First-principles data

We ran RPBE ΔSCF on r2SCAN+rVV10 geometries on a C atom (bonded to H, 2 C and Mo; C-C 1.39 to 1.42 Å, C-Mo 2.40 Å; one of 5 alike) of intact adsorbed Mo(C6H6)2 on bare Ru(0001) (coverage 0.99 per nm²) (remark: not checked against measurements; partly dissociated, with a bond stretched by over 18%; at best metastable, as a reacted form is lower; a charge-transfer final state, so the main line may lie higher) and found that its core-level C 1s binding-energy shift (relative to C bonded to H, 2 C and Mo in gaseous Mo(C6H6)2, after adding the adsorbate-free surface's work function) is -0.21 eV. We ran DFT (r2SCAN) on C on O's site next to Ga on In's site in bixbyite In2O3 in Ia-3 (charge +4, C1 symmetry, local vibrational mode: the highest of 3 found about its light atoms, an asymmetric O-C-O stretch) (remark: the defect has a further local mode, which wasn't calculated) and found that its share of the mode's kinetic energy (on the defect's C) is 0.68, its share of the mode's kinetic energy (on an O 1.27 Å from the defect's C, the higher in share of 2 such) is 0.22, its share of the mode's kinetic energy (on an O 1.27 Å from the defect's C, the lower in share of 2 such) is 0.10 and its angle of the motion from a ⟨110⟩ direction (for the defect's C) is 11 degrees. We ran hybrid DFT (HSE06) on the S_Si–H complex near the Si(001)/Si3N4 interface (at a depth of 3.3 Å in the Si from interface 1) (remark: one site in one model; one charge is only metastable; this method missed its lab check) and found that its transition level above valence band of Si (+3/+1) is -0.27 eV and its transition level above valence band of Si (+2/+1) is -0.74 eV. When S trapped at a vacancy of O in IrO2 in P42/mnm is calculated with DFT (r2SCAN) (remark: not checked against measurements), the log10 of the vacancies per host atom needed to trap half of the S (100 °C) is -74.4, the log10 of the vacancies per host atom needed to trap half of the S (400 °C) is -41.3 and the log10 of the vacancies per host atom needed to trap half of the S (800 °C) is -26.0.